Compound  Space group  System  Functional  Remark  Result
F_i in amorphous InGaZnO₄ generated with a cooling rate of 270 K/ps  -  fluoride site at q = -1, bond lengths F–Ga 2.02 Å and F–In 2.32 Å, EF at the CBM, referenced to ½F₂  HSE06 (relaxed in HSE06)  a learned potential made the glass; not checked against measurements; one site in one model  formation energy of the defect in the -1 charge state -3.04 eV
the reaction (EtCp)* + O* → cyclo[C(CHCH3)CHCHCHCH]* + OH* on Rh(211)  -  -  RPBE//rev-vdW-DF2  -  activation barrier with respect to the separately adsorbed reactants 1.38 eV
a-SiO₂ with 4.1 F atoms/nm²  -  etch step (*O)2SiF2 + CHF3(g) → (*O)SiF3 + *OCHF2 (CHF3 breaking the Si-O back bond), reacting Si: initial d(Si-F) = 1.56, 1.58 Å, d(Si-O) = 1.60, 1.61 Å, 1.61 Å bond broken, 1.45 nm² supercell  HSE06-D3(BJ)//r²SCAN+rVV10  not checked against measurements; one patch of a glass that a learned potential made; one site of one small amorphous model; the surface is metastable, as it has a lower form  pre-reaction adsorption energy (negative = favorable) -0.28 eV; E(product) − E(separated reactants) -0.06 eV
gas-phase reaction MoO2Br2 + Si(NH2)4 → MoO(OSi(NH2)3)(NH2)Br2  -  second reactant: a molecular model of an amino group; surface modeled: silicon nitride  ωB97X-D3(BJ) (ωB97X-V for some structures)  the new group bends back onto the metal, which a surface may not allow  ΔS_rxn at 298 K and 1 bar -171.7 J/(mol K); ΔZPE of reaction 4.5 kJ/mol
Al₂Cu  No. 140  tungsten incorporated on the copper sublattice  r2SCAN  -  relaxation volume V_rel calculated with a supercell of 192 lattice sites 11.0 Å3; distance from the point-defect atom to the closest copper atom 2.48 Å; Bader net charge of the tungsten atom forming the defect -3.60 e
rutile GeO2  P42/mnm  N on O's site, in its lowest form at each charge  DD-r²SCAN  the supercell may bias an open shell's anisotropy; not checked against measurements  strain derivative of the formation energy in charge state 0 under tensile biaxial strain in the (001) plane -41 meV/%; ∂E_form/∂ε for [100] uniaxial loading with free lateral relaxation, tensile strain positive, charge 0 -11 meV/%
gaseous CF3CH2OCF2CHF2  -  name: 1,1,2,2-tetrafluoroethyl 2,2,2-trifluoroethyl ether  ωB97X-D3(BJ)  -  maximum C–O bond length 1.423 Å
the gas-phase reaction Ru(EtCp)2 + SiH(NH2)3 → RuH(EtCp) + Si(NH2)3(cyclo[C(CH2CH3)CHCHCHCH])  -  second reactant: a molecular model of a hydride on nitride; surface modeled: silicon nitride  ωB97M-V//ωB97X-D3(BJ)  not checked against measurements  H(products) − H(reactants) at 298 K 353.8 kJ/mol; Gibbs free energy of reaction at 100 °C and 1 bar 336.5 kJ/mol; Gibbs free energy of reaction at 200 °C and 1 bar 331.8 kJ/mol; Gibbs free energy of reaction at 300 °C and 1 bar 327.0 kJ/mol; Gibbs free energy of reaction at 400 °C and 1 bar 322.2 kJ/mol
bare Cu(100)  -  etch step CH3F(g) → CH3 (on 2 Cu) + F (on 2 Cu) (CH3F breaking its C-F bond), 1.01 nm² cell  transition-state theory on rev-vdW-DF2//r²SCAN+rVV10  not checked against measurements  log10 of the rate per empty site in s⁻¹ for gas-phase reactant at 1 Torr crossing the barrier at 25 °C -12.4; log10 of the rate per empty site in s⁻¹ for gas-phase reactant at 1 Torr crossing the barrier at 250 °C -5.4; log10 of the rate per empty site in s⁻¹ for gas-phase reactant at 1 Torr crossing the barrier at 600 °C -1.4; log10 k (k in s⁻¹) at 25 °C, starting from the adsorbed state -5.3; log10 k (k in s⁻¹) at 250 °C, starting from the adsorbed state 2.5
NH₃-assisted hydrolysis of the Si–O bond in the SiO₂ cluster model Si(OSiH₃)F₂-OSiH₃ in aqueous solution  -  extra explicit waters: 3, etchant: 1 M, mechanism: associative  ωB97M-V/C-PCM//B3LYP-D4  this method missed its lab check  relative Gibbs energy of the pre-reactive complex (25 °C, separated reactants as zero) 32.9 kJ/mol; Gibbs free energy of the first transition state (Si-O bond formation and H transfer) relative to the separated reactants at 25 °C 44.1 kJ/mol; ΔG(INT) vs. separated reactants (adduct, 25 °C) -8.5 kJ/mol; Gibbs energy of the Si–O cleavage transition state (TS2) at 25 °C measured from the reactants at infinite separation 50.1 kJ/mol; relative free energy of the product complex (PC) at 25 °C, with the sum of the isolated reactants set to zero -4.1 kJ/mol
rock salt-type GaN:In (33.3% of cations)  -  unstressed, disorder represented by a single Ga₃₂In₁₆N₄₈ quasirandom cell  LDA  the same calculation in HSE06 missed its lab check  theoretical E_gap (counting any defect levels) 1.14 eV
the gas-phase ion-pair formation e⁻ + Ru(EtCp)Me(CO) → Ru(EtCp)(CO)⁺ + CH3⁻ + e⁻  -  -  r²SCAN-D4//ωB97X-D3(BJ)  not checked against measurements  thermochemical threshold Eth(0 K) 8.90 eV
CH₃CH(CH₃)NC(CH₃)NC(CH)CH₃* → CH₃CH(CH₃)NC(CH₃)N* + CH₃CCH* on Co/Si-terminated CoSi(100)  -  -  rev-vdW-DF2  this method missed its lab check  reaction barrier measured from the adsorbed reactant 0.52 eV
the gas-phase dissociation Pt(CO)2(OH2) → Pt(CO)2 + H2O  -  -  CCSD(T)//ωB97X-D3(BJ)  not checked against measurements  bond dissociation energy (BDE) at 0 K 0.04 eV
the gas-phase reaction SiI(CH3)3 → Si(CH2)(CH3)2 + HI  -  -  ωB97M-V  this method missed its lab check on main-group barriers; the saddle lies below the separated products  enthalpy of activation at 298 K for a single step 293.1 kJ/mol; activation entropy at 298 K and 1 bar (one step) 19 J/(mol K)
ZrHfO₄  No. 4  cerium incorporated on the zirconium sublattice, alloy with an ordered atomic arrangement  HSE06  less sure for a partly filled d or f shell; the host's gap may be too narrow; not checked against measurements  (0/−1) charge transition level above the VBM 3.47 eV; (0/−1) charge transition level below the CBM 2.28 eV